Relaxed structures from a DFT study of these cases:
- a regular Si-Si bond with added F near the interface of SiO2 on Si0.75Ge0.25(001) strained to Si
- a regular Si-Si bond near the interface of SiO2 on Si0.75Ge0.25(001) strained to Si

They can include metastable forms and reference structures, such as a clean host or a free molecule. Learned potentials proposed many of the starting structures, and made any amorphous part.

A periodic cell (FGe20H6O69Si113, net moment 1 μB), relaxed in r2SCAN:
209
Lattice="10.8886 0 0 0 10.8886 0 0.5327 0.1803 30.2467" pbc="T T T"
O 2.816 8.199 0.154
O 8.314 2.713 0.257
Si 4.384 4.077 0.636
Si 1.668 7.1 0.604
Si 3.937 9.319 0.63
Si 1.267 1.255 0.685
Si 9.141 9.069 0.747
Si 7.249 1.557 0.766
Si 7.438 7.367 0.762
Si 9.421 3.774 0.876
Si 2.809 5.403 1.838
Si 5.573 8.201 1.94
Si 2.819 0.041 1.959
Si 5.661 2.74 2.05
Si 8.294 5.519 1.979
Si 0.09 8.186 1.969
Si 8.295 10.836 2.077
Si 0.044 2.588 2.17
Si 4.189 6.774 3.246
Si 4.197 1.395 3.325
Si 1.487 4.068 3.303
Si 1.455 9.556 3.328
Si 6.966 4.144 3.386
Si 9.684 6.801 3.373
Si 6.844 9.556 3.393
Si 9.602 1.267 3.508
Si 2.854 8.175 4.632
Si 2.861 2.766 4.696
Ge 0.126 5.408 4.746
Ge 5.511 5.449 4.73
Si 8.284 8.195 4.694
Si 8.293 2.756 4.754
Ge 0.111 10.819 4.829
Ge 5.497 10.91 4.777
Ge 1.497 1.407 6.126
Si 4.167 4.09 6.14
Ge 1.515 6.844 6.107
Ge 6.921 6.852 6.113
Si 4.134 9.505 6.116
Ge 6.912 1.422 6.156
Si 9.637 4.065 6.154
Si 9.589 9.486 6.175
Si 10.992 2.738 7.529
Si 5.529 2.774 7.526
Si 8.277 5.447 7.481
Si 2.847 5.463 7.518
Si 5.524 8.204 7.497
Si 10.984 8.165 7.509
Si 2.823 10.886 7.498
Si 8.273 10.902 7.524
Si 4.158 1.396 8.833
Si 9.617 6.806 8.842
Si 9.616 1.392 8.89
Si 1.485 4.088 8.86
Si 6.924 4.116 8.867
Si 4.183 6.852 8.88
Si 1.454 9.538 8.856
Si 6.889 9.551 8.859
Si 2.855 2.757 10.228
Si 8.278 2.785 10.249
Ge 10.965 5.422 10.225
Si 2.83 8.229 10.238
Si 8.271 8.186 10.18
Ge 5.493 10.926 10.226
Ge 5.547 5.467 10.265
Ge 10.977 10.888 10.267
Ge 6.85 1.459 11.627
Si 4.178 4.093 11.648
Ge 1.467 6.826 11.604
Si 9.566 9.505 11.601
Ge 1.512 1.403 11.654
Si 9.635 4.089 11.675
Ge 6.947 6.874 11.663
Si 4.132 9.603 11.654
Si 8.189 10.887 12.903
Si 11.019 2.747 13.027
Si 2.835 5.454 12.991
Si 8.313 5.473 13.048
Si 10.923 8.147 12.954
Si 5.527 8.283 12.967
Si 5.494 2.795 13.1
Si 2.834 10.944 13.119
Si 9.578 1.305 14.203
Si 4.177 6.909 14.261
Si 1.383 9.474 14.292
Si 1.523 4.096 14.396
Si 6.946 4.139 14.403
Si 9.639 6.849 14.434
Si 6.843 9.639 14.359
Si 4.153 1.469 14.551
Si 8.359 2.694 15.627
Si 2.781 8.192 15.647
Si 10.855 10.787 15.579
Ge 5.668 5.712 15.659
Si 8.283 8.341 15.655
Ge 11.053 5.461 15.798
Ge 5.57 0.112 15.91
Si 2.994 3.021 15.954
O 1.002 0.975 16.259
Si 10.01 3.676 16.962
Si 3.952 9.632 17.039
Si 4.193 4.655 17.076
Si 1.79 6.628 17.087
Ge 6.825 7.237 17.092
Si 9.368 9.808 17.1
Si 7.307 1.283 17.155
Si 0.754 2.056 17.443
O 2.261 2.674 17.441
O 3.01 5.668 17.62
O 8.351 0.105 17.655
H 3.003 10.526 17.768
H 9.464 4.063 18.278
O 6.929 2.264 18.421
O 5.031 4.112 18.369
O 1.074 7.279 18.398
O 9.905 8.961 18.407
Si 5.357 8.528 18.502
O 11.198 1.212 18.755
Si 6.339 3.591 19.155
Si 10.635 7.734 19.186
O 7.436 4.809 19.303
O 5.982 9.824 19.32
O 9.655 6.429 19.353
O 4.751 7.515 19.645
F 7.431 7.422 19.909
Si 8.229 6.04 20.007
Si 10.983 1.296 20.354
O 5.878 3.146 20.629
O 11.107 8.251 20.644
O 9.406 1.271 20.76
O 0.759 2.682 20.809
Si 5.744 10.369 20.832
O 4.726 0.739 20.896
O 0.772 10.862 21.025
O 3.326 2.905 21.273
Si 4.76 7.597 21.268
Si 4.786 2.268 21.442
O 7.126 10.926 21.417
O 1.752 4.996 21.588
O 8.31 5.794 21.597
Si 10.994 9.515 21.644
O 3.252 7.255 21.747
O 5.159 9.118 21.693
Si 8.636 0.323 21.833
Si 1.858 3.373 21.764
O 5.786 6.538 21.944
O 9.419 9.797 21.903
Si 2.474 6.088 22.538
Si 7.099 5.936 22.677
O 5.276 2.31 22.987
O 0.805 9.172 23.052
O 6.843 4.453 23.24
O 8.657 1.036 23.276
O 1.502 2.868 23.254
O 3.587 5.248 23.37
O 1.434 6.706 23.604
O 7.528 6.935 23.875
H 1.811 3.338 24.035
Si 6.071 3.271 24.016
Si 0.664 8.008 24.167
O 10.008 7.624 24.397
Si 8.091 1.117 24.779
O 7.082 2.373 24.893
Si 3.854 5.029 24.937
O 5.051 3.966 25.054
Si 8.62 7.154 25.05
O 7.311 10.624 25.142
O 2.511 4.332 25.527
O 4.176 6.451 25.617
O 1.289 8.508 25.557
O 9.347 1.387 25.761
O 8.803 5.722 25.796
O 5.544 8.722 25.98
H 2.794 10.5 26.006
O 8.102 8.292 26.092
Si 6.976 9.459 26.22
O 0.748 2.646 26.442
Si 2.139 9.354 26.646
Si 4.607 7.592 26.684
Si 10.151 2.174 26.913
Si 2.005 3.564 26.859
O 3.281 8.34 27.24
O 9.351 3.537 27.297
Si 9.012 5.127 27.284
O 3.195 2.65 27.444
O 5.382 4.151 27.688
O 6.951 10.175 27.676
O 1.138 9.908 27.797
O 1.666 4.704 27.937
O 10.235 5.984 27.938
O 5.436 6.825 27.853
O 5.383 1.441 27.969
O 10.35 1.112 28.124
O 7.661 5.368 28.127
Si 4.598 2.83 28.22
Si 6.078 5.438 28.397
Si 6.161 0.232 28.725
Si 0.609 5.517 28.839
Si 11.04 10.696 28.81
O 9.929 9.672 29.403
O 1.4 6.753 29.508
O 5.101 10.199 29.533
H 7.69 7.333 29.572
O 7.226 0.94 29.702
O 4.369 3.132 29.802
H 2.292 2.354 29.898
O 10.917 4.49 29.925
O 5.805 5.333 29.995
O 0.954 0.279 30.129

A periodic cell (FGe20H6O69Si113, charge +1), relaxed in r2SCAN:
209
Lattice="10.8886 0 0 0 10.8886 0 0.5327 0.1803 30.2467" pbc="T T T"
O 2.815 8.193 0.158
O 8.319 2.708 0.26
Si 4.383 4.083 0.64
Si 1.663 7.097 0.602
Si 3.936 9.314 0.63
Si 1.267 1.256 0.688
Si 9.137 9.072 0.747
Si 7.249 1.557 0.769
Si 7.439 7.364 0.762
Si 9.43 3.771 0.865
Si 2.807 5.404 1.844
Si 5.574 8.197 1.942
Si 2.82 0.036 1.959
Si 8.3 5.516 1.974
Si 0.089 8.187 1.967
Si 5.664 2.743 2.051
Si 8.294 10.835 2.083
Si 0.049 2.591 2.173
Si 4.193 6.769 3.249
Si 4.2 1.391 3.322
Si 1.491 4.065 3.309
Si 1.459 9.551 3.328
Si 6.975 4.141 3.386
Si 9.688 6.797 3.371
Si 6.846 9.549 3.397
Si 9.608 1.265 3.508
Si 2.858 8.169 4.633
Si 2.866 2.758 4.698
Ge 0.127 5.403 4.748
Ge 5.518 5.442 4.729
Si 8.288 8.186 4.695
Si 8.299 2.75 4.756
Ge 0.116 10.812 4.829
Ge 5.498 10.904 4.777
Ge 1.504 1.396 6.129
Si 4.177 4.08 6.14
Ge 1.521 6.835 6.107
Ge 6.93 6.839 6.118
Si 4.138 9.497 6.118
Ge 6.918 1.412 6.154
Si 9.643 4.055 6.157
Si 9.596 9.476 6.174
Si 10.998 2.726 7.53
Si 5.537 2.761 7.528
Si 8.284 5.432 7.491
Si 2.854 5.452 7.515
Si 5.53 8.193 7.496
Si 10.991 8.154 7.51
Si 2.828 10.874 7.505
Si 8.279 10.891 7.521
Si 4.165 1.386 8.837
Si 9.629 6.794 8.847
Si 9.622 1.376 8.889
Si 1.495 4.074 8.859
Si 6.932 4.095 8.876
Si 4.189 6.84 8.878
Si 1.458 9.524 8.862
Si 6.896 9.539 8.857
Si 2.861 2.744 10.232
Ge 10.98 5.405 10.228
Si 2.839 8.213 10.24
Si 8.277 8.173 10.178
Ge 5.502 10.911 10.228
Si 8.289 2.758 10.259
Ge 5.55 5.453 10.262
Ge 10.979 10.874 10.272
Ge 6.86 1.424 11.647
Ge 1.486 6.808 11.613
Si 9.571 9.483 11.606
Ge 1.519 1.387 11.654
Si 4.188 4.079 11.651
Si 9.652 4.066 11.671
Ge 6.958 6.852 11.656
Si 4.14 9.587 11.655
Si 8.208 10.855 12.935
Si 11.029 2.728 13.033
Si 2.847 5.426 13.01
Si 8.326 5.45 13.033
Si 10.933 8.128 12.953
Si 5.54 8.257 12.965
Si 5.504 2.78 13.1
Si 2.84 10.928 13.118
Si 9.588 1.295 14.22
Si 4.174 6.918 14.272
Si 1.38 9.464 14.287
Si 1.526 4.076 14.409
Si 6.976 4.115 14.393
Si 9.662 6.802 14.421
Si 6.82 9.609 14.388
Si 4.155 1.463 14.542
Si 8.369 2.678 15.65
Si 10.872 10.783 15.587
Ge 5.677 5.666 15.665
Si 2.767 8.188 15.654
Si 8.355 8.322 15.661
Ge 11.066 5.442 15.816
Ge 5.561 0.117 15.915
Si 3.001 3.004 15.957
O 1.026 0.962 16.269
Ge 6.625 7.446 16.913
Si 10.028 3.655 16.98
Si 3.877 9.698 17.02
Si 4.186 4.635 17.095
Si 1.796 6.621 17.103
Si 9.4 9.812 17.127
Si 7.307 1.259 17.164
Si 0.775 2.04 17.457
O 2.282 2.66 17.452
O 3.021 5.665 17.63
H 2.928 10.604 17.726
O 8.344 10.963 17.659
H 9.503 4.029 18.306
O 6.906 2.214 18.432
O 5.04 4.095 18.371
O 1.1 7.288 18.412
O 9.925 8.958 18.424
Si 5.241 8.631 18.528
O 11.204 1.196 18.761
Si 6.347 3.559 19.153
O 7.476 4.754 19.235
Si 10.656 7.727 19.201
O 9.671 6.418 19.31
O 5.939 9.878 19.33
F 7.369 7.315 19.587
O 4.7 7.567 19.636
Si 8.234 6.012 19.927
Si 10.988 1.289 20.365
O 5.896 3.159 20.637
O 11.105 8.233 20.664
O 9.409 1.269 20.759
O 0.769 2.677 20.805
O 4.713 0.777 20.928
Si 5.723 10.408 20.861
O 0.771 10.849 21.025
O 3.333 2.959 21.254
Si 4.719 7.63 21.272
O 7.124 10.932 21.418
Si 4.781 2.311 21.46
O 8.275 5.896 21.522
O 1.724 5.009 21.602
O 3.22 7.268 21.744
O 5.125 9.147 21.694
Si 10.989 9.508 21.658
Si 8.637 0.323 21.839
Si 1.856 3.386 21.765
O 5.776 6.58 21.9
O 9.41 9.79 21.89
Si 7.088 5.981 22.64
Si 2.454 6.097 22.552
O 5.263 2.365 23.002
O 0.798 9.177 23.066
O 1.519 2.856 23.247
O 6.866 4.481 23.167
O 8.666 1.03 23.279
O 3.586 5.268 23.365
O 1.427 6.716 23.624
O 7.523 6.959 23.846
H 1.84 3.308 24.036
Si 6.101 3.328 24.001
Si 0.652 8.017 24.187
O 9.995 7.63 24.391
Si 8.09 1.138 24.78
O 7.114 2.423 24.862
Si 3.864 5.058 24.937
O 5.116 4.059 25.044
Si 8.602 7.172 25.042
O 7.279 10.664 25.143
O 2.547 4.303 25.515
O 4.136 6.489 25.615
O 1.268 8.518 25.578
O 9.345 1.391 25.764
O 8.773 5.743 25.793
O 5.526 8.743 25.98
H 2.773 10.515 26
O 8.083 8.321 26.067
Si 6.957 9.485 26.214
O 0.743 2.657 26.434
Si 4.589 7.616 26.689
Si 2.126 9.374 26.656
Si 10.148 2.188 26.913
Si 2.006 3.567 26.853
O 9.341 3.552 27.282
Si 8.995 5.14 27.279
O 3.27 8.368 27.255
O 3.178 2.647 27.465
O 5.356 4.157 27.693
O 6.946 10.186 27.676
O 5.422 6.832 27.845
O 1.129 9.931 27.807
O 1.658 4.73 27.906
O 10.218 5.993 27.938
O 5.376 1.447 27.979
O 10.344 1.135 28.132
O 7.643 5.371 28.123
Si 4.586 2.833 28.233
Si 6.06 5.445 28.394
Si 6.156 0.237 28.729
Si 0.601 5.521 28.826
Si 11.027 10.715 28.817
O 9.916 9.685 29.406
O 1.392 6.75 29.511
O 5.101 10.197 29.537
H 7.689 7.329 29.572
O 7.222 0.939 29.71
O 4.367 3.131 29.817
H 2.295 2.349 29.899
O 10.92 4.478 29.908
O 5.791 5.343 29.994
O 0.933 0.288 30.146

A periodic cell (FGe20H6O69Si113, charge -1), relaxed in r2SCAN:
209
Lattice="10.8886 0 0 0 10.8886 0 0.5327 0.1803 30.2467" pbc="T T T"
O 2.817 8.203 0.149
O 8.313 2.716 0.253
Si 4.387 4.076 0.627
Si 1.671 7.102 0.603
Si 3.94 9.321 0.627
Si 1.267 1.257 0.679
Si 9.144 9.071 0.746
Si 7.249 1.557 0.762
Si 7.439 7.371 0.763
Si 9.418 3.776 0.88
Si 2.812 5.404 1.833
Si 5.573 8.205 1.941
Si 2.818 0.044 1.955
Si 5.66 2.742 2.046
Si 8.291 5.523 1.982
Si 0.093 8.188 1.968
Si 8.295 10.84 2.075
Si 0.042 2.587 2.168
Si 4.188 6.777 3.245
Si 4.194 1.4 3.324
Si 1.486 4.072 3.3
Si 1.454 9.562 3.329
Si 6.961 4.148 3.387
Si 9.683 6.806 3.374
Si 6.843 9.562 3.393
Si 9.6 1.272 3.51
Si 2.853 8.18 4.634
Si 2.859 2.772 4.696
Ge 0.126 5.413 4.746
Ge 5.509 5.456 4.732
Si 8.283 8.202 4.695
Ge 5.497 0.028 4.778
Si 8.291 2.761 4.756
Ge 0.11 10.825 4.831
Ge 1.495 1.416 6.129
Si 4.163 4.098 6.143
Ge 1.513 6.852 6.111
Ge 6.919 6.862 6.115
Si 4.132 9.512 6.118
Ge 6.909 1.43 6.161
Si 9.634 4.073 6.155
Si 9.586 9.494 6.178
Si 10.989 2.748 7.532
Si 5.526 2.784 7.53
Si 2.845 5.472 7.524
Si 8.275 5.458 7.484
Si 5.522 8.213 7.502
Si 10.981 8.174 7.513
Si 2.821 10.896 7.5
Si 8.271 10.911 7.529
Si 4.154 1.407 8.838
Si 9.614 6.816 8.848
Si 9.612 1.404 8.896
Si 1.48 4.099 8.867
Si 6.921 4.13 8.87
Si 4.181 6.862 8.886
Si 1.45 9.55 8.858
Si 6.885 9.562 8.866
Si 2.851 2.769 10.235
Ge 10.962 5.435 10.235
Si 2.826 8.242 10.24
Si 8.267 8.196 10.189
Ge 5.491 10.941 10.233
Si 8.274 2.801 10.253
Ge 5.547 5.481 10.274
Ge 10.975 10.9 10.272
Ge 6.848 1.48 11.633
Ge 1.465 6.842 11.611
Si 9.562 9.52 11.608
Ge 1.507 1.418 11.664
Si 4.174 4.104 11.656
Si 9.626 4.105 11.687
Ge 6.943 6.888 11.679
Si 4.126 9.616 11.657
Si 8.18 10.901 12.906
Si 11.012 2.762 13.039
Si 2.841 5.477 12.997
Si 10.916 8.158 12.962
Si 5.515 8.301 12.974
Si 5.495 2.815 13.112
Si 8.307 5.486 13.071
Si 2.829 10.957 13.127
Si 9.565 1.318 14.213
Si 4.191 6.913 14.28
Si 1.377 9.486 14.298
Si 1.52 4.122 14.397
Si 6.914 4.177 14.435
Si 6.846 9.65 14.361
Si 9.613 6.892 14.452
Si 4.152 1.484 14.559
Si 8.339 2.714 15.632
Si 2.789 8.208 15.646
Si 10.837 10.785 15.586
Ge 5.722 5.814 15.708
Si 8.201 8.323 15.689
Ge 11.04 5.486 15.795
Ge 5.562 0.111 15.913
Si 3.005 3.055 15.953
O 0.992 0.974 16.26
Si 10.001 3.694 16.955
Si 4.225 4.697 17.059
Si 1.794 6.64 17.081
Si 4.003 9.583 17.067
Si 9.337 9.79 17.085
Si 7.3 1.286 17.159
Ge 7.11 7.011 17.305
Si 0.75 2.071 17.428
O 2.257 2.691 17.426
O 3.009 5.675 17.612
O 8.358 0.118 17.651
H 3.056 10.469 17.813
H 9.461 4.077 18.275
O 6.917 2.253 18.434
O 5.049 4.132 18.358
O 1.076 7.286 18.395
Si 5.491 8.446 18.439
O 9.895 8.952 18.398
O 11.204 1.239 18.755
Si 6.326 3.579 19.173
Si 10.635 7.735 19.183
O 6.014 9.793 19.298
O 7.444 4.745 19.427
O 9.691 6.42 19.415
O 4.817 7.471 19.61
Si 8.228 6.051 20.008
F 7.49 7.479 20.081
Si 10.955 1.311 20.344
O 5.8 3.107 20.621
O 11.129 8.281 20.63
O 9.374 1.262 20.732
O 0.696 2.703 20.831
Si 5.744 10.327 20.798
O 4.701 0.682 20.892
O 0.754 10.893 21.036
Si 4.793 7.558 21.222
O 3.266 2.819 21.316
Si 4.743 2.208 21.441
O 7.102 10.919 21.421
O 1.763 4.985 21.564
O 8.335 5.768 21.613
Si 10.988 9.533 21.633
O 3.274 7.229 21.699
O 5.18 9.074 21.672
Si 8.615 0.316 21.812
Si 1.816 3.365 21.775
O 5.783 6.491 21.946
O 9.409 9.797 21.895
Si 2.485 6.085 22.501
Si 7.11 5.9 22.662
O 5.255 2.269 22.985
O 0.79 9.189 23.051
O 6.839 4.417 23.235
O 8.651 1.035 23.258
O 1.428 2.914 23.277
O 3.577 5.24 23.36
O 1.443 6.717 23.561
O 7.516 6.897 23.881
Si 6.054 3.241 23.998
H 1.763 3.388 24.044
Si 0.66 8.004 24.139
O 10.008 7.606 24.381
Si 8.091 1.112 24.76
O 7.061 2.348 24.89
Si 3.856 5.023 24.92
O 5.033 3.94 25.04
Si 8.621 7.133 25.033
O 7.335 10.609 25.139
O 2.508 4.353 25.536
O 1.284 8.486 25.542
O 4.198 6.441 25.601
O 9.351 1.399 25.739
O 8.82 5.707 25.791
O 5.551 8.721 25.978
H 2.787 10.482 25.988
O 8.107 8.27 26.085
Si 6.99 9.447 26.213
O 0.755 2.647 26.442
Si 2.135 9.333 26.626
Si 4.615 7.583 26.668
Si 10.155 2.17 26.899
Si 2.012 3.566 26.857
O 3.282 8.324 27.22
O 9.357 3.53 27.302
Si 9.023 5.121 27.28
O 3.207 2.649 27.43
O 5.402 4.142 27.678
O 6.961 10.165 27.672
O 5.441 6.818 27.843
O 1.138 9.889 27.783
O 10.248 5.977 27.932
O 5.39 1.433 27.961
O 1.677 4.69 27.956
O 10.351 1.097 28.101
O 7.673 5.37 28.124
Si 4.61 2.826 28.208
Si 6.089 5.434 28.388
Si 6.17 0.225 28.717
Si 0.616 5.514 28.842
Si 11.046 10.688 28.795
O 9.935 9.67 29.4
O 1.404 6.755 29.505
O 5.108 10.196 29.528
H 7.69 7.338 29.571
O 7.231 0.939 29.694
O 4.377 3.131 29.789
H 2.296 2.365 29.902
O 10.914 4.498 29.932
O 5.809 5.331 29.986
O 0.967 0.283 30.105

A periodic cell (FGe20H6O69Si113, charge +1), relaxed in r2SCAN:
209
Lattice="10.8886 0 0 0 10.8886 0 0.5327 0.1803 30.2467" pbc="T T T"
O 8.325 2.7 0.249
O 2.816 8.188 0.15
Si 4.401 4.116 0.637
Si 1.655 7.096 0.59
Si 3.94 9.31 0.617
Si 1.282 1.267 0.71
Si 9.139 9.097 0.745
Si 7.247 1.557 0.757
Si 9.441 3.773 0.827
Si 7.454 7.367 0.76
Si 2.81 5.411 1.847
Si 5.581 8.192 1.937
Si 2.83 0.026 1.966
Si 5.68 2.761 2.049
Si 8.321 5.512 1.968
Si 0.095 8.195 1.964
Si 8.288 10.841 2.094
Si 0.048 2.603 2.171
Si 4.216 1.39 3.321
Si 1.501 4.059 3.316
Si 4.205 6.765 3.259
Si 1.474 9.541 3.342
Si 7 4.136 3.398
Si 9.702 6.793 3.373
Si 6.852 9.537 3.405
Si 9.616 1.268 3.513
Si 2.873 2.742 4.705
Ge 5.532 5.431 4.744
Si 2.872 8.157 4.656
Si 8.297 8.172 4.706
Si 8.313 2.741 4.78
Ge 0.139 5.395 4.758
Ge 0.126 10.808 4.837
Ge 5.508 10.894 4.786
Ge 1.537 6.812 6.128
Ge 6.947 6.824 6.144
Si 4.159 9.482 6.141
Ge 1.522 1.378 6.153
Ge 6.933 1.388 6.173
Si 9.664 4.043 6.181
Si 4.186 4.055 6.152
Si 9.614 9.459 6.185
Si 5.543 2.731 7.543
Si 2.865 5.419 7.541
Si 8.303 5.412 7.522
Si 11.003 8.13 7.527
Si 5.548 8.175 7.532
Si 2.846 10.85 7.533
Si 8.295 10.861 7.543
Si 11.016 2.708 7.562
Si 9.638 1.345 8.914
Si 4.19 1.351 8.876
Si 1.51 4.049 8.909
Si 6.939 4.061 8.888
Si 4.206 6.799 8.903
Si 9.65 6.774 8.886
Si 1.484 9.48 8.885
Si 6.928 9.51 8.904
Si 8.299 8.135 10.242
Si 2.89 2.711 10.276
Si 8.279 2.719 10.273
Ge 5.576 5.417 10.293
Ge 10.995 5.391 10.286
Si 2.85 8.153 10.273
Ge 10.996 10.824 10.285
Ge 5.534 10.881 10.279
Ge 1.538 1.327 11.669
Ge 6.891 1.4 11.716
Si 4.223 4.046 11.699
Si 9.605 4.05 11.682
Ge 1.513 6.767 11.702
Ge 6.973 6.798 11.718
Si 4.195 9.492 11.67
Si 9.609 9.453 11.659
Si 10.992 2.687 12.973
Si 10.948 8.097 13.042
Si 5.559 8.18 13.048
Si 8.227 10.802 12.991
Si 2.917 5.392 13.089
Si 8.305 5.392 13.135
Si 2.887 10.827 13.093
Si 5.551 2.788 13.182
Si 9.602 1.288 14.245
Si 1.486 4.003 14.345
Si 4.259 6.825 14.434
Si 1.48 9.393 14.357
Si 6.917 9.495 14.442
Si 4.269 1.301 14.507
Si 9.649 6.764 14.5
Si 6.959 4.113 14.603
Si 10.989 10.819 15.537
Si 2.522 2.343 15.677
Si 8.4 2.62 15.759
Ge 11.094 5.375 15.81
Si 2.83 8.101 15.784
Si 8.339 8.223 15.817
Ge 5.653 10.892 15.941
Ge 5.723 5.717 15.961
O 1.173 1.171 16.138
Si 10.06 3.658 17.055
Si 3.971 9.654 17.088
Si 9.569 9.746 17.082
Si 7.401 1.095 17.222
Si 1.817 6.463 17.16
O 2.411 2.695 17.318
Si 0.861 2.152 17.541
Ge 6.935 7.278 17.538
O 2.913 5.332 17.637
H 2.999 10.618 17.684
O 8.494 10.843 17.654
Si 4.474 4.915 17.763
O 5.103 3.434 18.048
H 9.655 4.02 18.421
O 10.17 8.937 18.363
O 1.134 7.061 18.505
O 7.056 1.869 18.61
O 0.468 1.174 18.748
Si 5.333 8.723 18.673
O 7.499 4.476 19.001
Si 6.394 3.271 19.065
F 4.912 5.579 19.155
O 9.562 6.424 19.158
Si 10.669 7.62 19.184
Si 7.977 6.016 19.349
O 6.029 9.965 19.498
O 4.556 7.873 19.819
Si 11.014 1.248 20.357
O 5.87 3.164 20.567
O 9.427 1.239 20.713
O 11.044 8.124 20.67
O 0.761 2.652 20.809
O 7.742 6.263 20.94
O 4.654 0.861 20.988
Si 5.698 10.518 20.999
O 0.754 10.772 20.968
O 3.301 3.083 21.163
Si 4.732 2.415 21.437
Si 4.548 7.832 21.439
O 7.084 0.184 21.586
O 1.635 5.059 21.602
Si 10.942 9.443 21.608
Si 1.83 3.437 21.742
Si 8.656 0.329 21.838
O 9.359 9.758 21.798
O 3.044 7.41 21.851
O 5.038 9.322 21.884
O 5.531 6.754 22.118
Si 6.996 6.135 22.383
Si 2.348 6.144 22.585
O 6.943 4.587 22.862
O 5.192 2.574 22.975
O 0.76 9.171 23.02
O 1.557 2.875 23.225
O 8.835 0.987 23.293
O 3.494 5.292 23.35
O 7.701 6.986 23.569
O 1.318 6.698 23.691
Si 6.194 3.521 23.833
H 1.964 3.28 23.999
Si 0.642 8.074 24.203
O 9.995 7.762 24.491
O 7.215 2.564 24.632
Si 8.107 1.215 24.719
O 5.33 4.359 24.915
Si 3.916 5.131 24.897
Si 8.557 7.227 24.927
O 7.192 10.804 25.103
O 2.727 4.214 25.523
O 1.341 8.637 25.524
O 4.038 6.582 25.58
O 8.697 5.821 25.737
O 9.297 1.441 25.784
O 7.922 8.369 25.89
O 5.414 8.853 25.942
Si 6.865 9.576 26.127
H 2.812 10.619 26.089
O 0.741 2.701 26.381
Si 4.531 7.685 26.663
Si 2.13 9.459 26.672
Si 2.016 3.582 26.834
Si 10.143 2.252 26.889
O 9.345 3.629 27.221
Si 8.952 5.207 27.218
O 3.233 8.422 27.295
O 3.101 2.641 27.569
O 6.914 10.22 27.62
O 5.265 4.184 27.659
O 1.61 4.806 27.798
O 5.393 6.867 27.777
O 1.078 9.979 27.788
O 10.165 6.052 27.917
O 5.356 1.471 27.976
O 10.348 1.218 28.128
O 7.587 5.38 28.059
Si 4.55 2.844 28.251
Si 6.006 5.472 28.337
Si 6.145 0.251 28.708
Si 0.563 5.55 28.774
Si 11.008 10.783 28.811
O 9.897 9.757 29.415
O 1.369 6.747 29.506
O 5.104 10.198 29.525
H 7.707 7.314 29.571
O 7.216 0.94 29.696
O 4.401 3.135 29.841
O 10.903 4.47 29.839
O 5.757 5.381 29.945
H 2.339 2.384 29.96
O 0.943 0.333 30.128
